DFT results

With HSE06, we obtain for the hafnium zirconium nitride HfZrN3 (space group C2/m) a computed band-gap energy of 2.51 eV. With GW (G0W0 from r²SCAN), we obtain for antifluorite Rb2O (space group Fm-3m) a computed band-gap energy of 3.12 eV. With PBE, we obtain for intermetallic K2Au3Tl (space group R-3m) a computed band-gap energy of 0.00 eV. With PBE, we obtain for the thulium iridium boride TmIr4B4 (space group P42/nmc) (remark: 4f levels left out) a computed band-gap energy of 0.00 eV. As measured, it has a band gap of 0 eV (B4CeCo4 type, a metal, no gap). With r2SCAN, we obtain for the calcium lead bismuth oxide Ca6PbBiO2 (space group Fm-3m) a computed band-gap energy of 0.00 eV. With PBE, we obtain for HfVF6 (space group Fm-3m) a computed band-gap energy of 1.71 eV. With r2SCAN, we obtain for spinel Fe2CdO4 (space group Fd-3m) a computed band-gap energy of 1.47 eV. Experimentally, Fe2CdO4 (Fd-3m) has a band gap of 2.3 eV (n-type electrode). Calculations on the barium platinum carbide Ba3PtC2 (space group R-3) with HSE06 yield a computed band-gap energy of 0.00 eV. With HSE06, we obtain for BaSr5O6 (space group P4/mmm) a computed band-gap energy of 3.64 eV. With HSE06, we obtain for the potassium sodium antimonide K2NaSb (space group P63/mmc) a computed band-gap energy of 1.00 eV. Calculations on Ba4As2O (space group Cmce) with DD-r²SCANH with spin-orbit coupling yield a computed band-gap energy of 1.65 eV. Calculations on the actinium vanadium fluoride AcVF6 (space group R-3) with r²SCAN+rVV10 yield a computed band-gap energy of 1.06 eV. With HSE06, we obtain for Y2GeTe4 (space group R-3m) a computed band-gap energy of 1.59 eV. With r2SCAN, we obtain for Cr2IrB2 (space group Cmmm) (no spin) a computed band-gap energy of 0.00 eV. Calculations on the sodium copper niobium sulfide NaCuNb2S4 (space group P2/m) with HSE06 yield a computed band-gap energy of 0.50 eV. With HSE06, we obtain for the lanthanum aluminum nitride LaAlN2 (space group I-42d) a computed band-gap energy of 3.24 eV. Calculations on intermetallic Tb2PtAuZn2 (space group Pmc21) with PBE (remark: 4f levels left out) yield a computed band-gap energy of 0.00 eV. Calculations on CsCl-type CsH (space group Pm-3m) with HSE06 yield a computed band-gap energy of 3.58 eV. Measurements on CsH (Fm-3m) find a band gap of 4.4 eV (at zero pressure). Calculations on TiHfN2Cl2 (space group Pmm2) with DD-r²SCANH with spin-orbit coupling yield a computed band-gap energy of 2.35 eV. With HSE06, we obtain for LiBH4 (space group F-43m) a computed band-gap energy of 7.78 eV. With PBEsol, we obtain for intermetallic LuNiPb (space group P-62m) a computed band-gap energy of 0.00 eV. Calculations on the sodium strontium lanthanum bromide NaSrLaBr6 (space group P3) with HSE06 yield a computed band-gap energy of 5.12 eV. Calculations on the rubidium thorium fluoride Rb2ThF6 (space group P-62m) with DD-r²SCANH with spin-orbit coupling yield a computed band-gap energy of 11.78 eV. With r²SCAN+U, we obtain for the barium bismuth iron oxide Ba3BiFe2O9 (space group Pnnm) a computed band-gap energy of 0.00 eV. With HSE06, we obtain for the calcium bismuth bromide CaBiBr2 (space group R-3m) a computed band-gap energy of 1.10 eV. Calculations on CaTiN2 (space group Pmmn) with r²SCANh yield a computed band-gap energy of 1.79 eV. Calculations on the thallium thulium telluride TlTmTe2 (space group R-3m) with HSE06 (remark: 4f levels left out) yield a computed band-gap energy of 0.98 eV. Calculations on Mg4P2Te (space group R-3m) with HSE06 yield a computed band-gap energy of 1.71 eV. With PBE, we obtain for intermetallic Na3Hg2 (space group P42/mnm) (spin-paired calculation) a computed band-gap energy of 0.00 eV. With GW (G0W0 from r²SCAN), we obtain for CsIF6 (space group Fm-3m) a computed band-gap energy of 8.23 eV. With r²SCAN+rVV10, we obtain for Li2Mn(OH)6 (space group P31c) a computed band-gap energy of 3.37 eV. Calculations on the sodium ruthenium oxide Na3Ru2O6 (space group Cm) with r2SCAN yield a computed band-gap energy of 0.00 eV.